Formula  Symmetry  Functional  Mean electron mass [m_e]
BaSrInSbO6  F-43m, No. 216  r2SCAN meta-GGA  0.23
TiFeRuGe  F-43m, No. 216  r2SCAN meta-GGA  1.70
CsBeUN3  P2_1/m, No. 11  r2SCAN meta-GGA  5.90
SrTiSi2O7  Cmcm, No. 63  r2SCAN meta-GGA  4.50
Ba2CdSbP  P21/m  r²SCAN+rVV10  0.62
Sr2AgF8  Immm, No. 71  r2SCAN meta-GGA  5.30
Y6IrBr10  P-1, No. 2  r²SCAN+rVV10  8.50
U2Ta6O19  Cmcm  r²SCAN+U  3.00
Cs2PtSe2  Immm, No. 71  r²SCAN+rVV10  1.10
C22H14Cl2O  Pc, No. 7  r²SCAN+rVV10  4.50
Li2VO(P2O7)  P2_1/c, No. 14  r²SCAN+U  41.00
K2MgNiF6  P4/mmm  r²SCAN+U  4.40
C22H24O16Sm2  P-1  r²SCAN+rVV10  11.00
Ba5Gd8Zn4O21  I4/m, No. 87  r2SCAN meta-GGA  2.90
C14H9CuN6S  Ama2, No. 40  r²SCAN+rVV10  3.50
CuSeO4 (copper(II) selenate)  C2/c, No. 15  r2SCAN meta-GGA  7.70
Ca5As4P4  C2/m, No. 12  r2SCAN meta-GGA  0.51
Cu2Mn3O8  C2/m, No. 12  r²SCAN+U  4.00
Sr4N2Te  Cmcm  r²SCAN+rVV10  0.40
InSn2I5  I4/mcm  r²SCAN+rVV10  0.33
BaSb(PO4)2  P-3, No. 147  r2SCAN meta-GGA  3.30
ZnPuF6  Fm-3m, No. 225  r2SCAN meta-GGA  8.20
Zn(C2NF3)2(AsF6)2  P21/c  r²SCAN+rVV10  2.10
Gd4Hf3O12  P-1, No. 2  r2SCAN meta-GGA  3.80
Sr2TbInS5  Cmc2_1, No. 36  r2SCAN meta-GGA  0.42
jadarite NaLiHSiB3O8  -  r2SCAN meta-GGA  0.61
C22H4F10N4O2  P-1, No. 2  r²SCAN+rVV10  1.60
PbCo(SeO4)2  C2/m, No. 12  r²SCAN+U  0.64
LiWSbO6  Pbcn, No. 60  r2SCAN meta-GGA  0.75
Li3PaSn2S6  C2/m, No. 12  r2SCAN meta-GGA  33.00
Rb2Pa2S5  Cmce, No. 64  r²SCAN+rVV10  7.60
C15H12ClN3O4  Cc, No. 9  r²SCAN+rVV10  13.00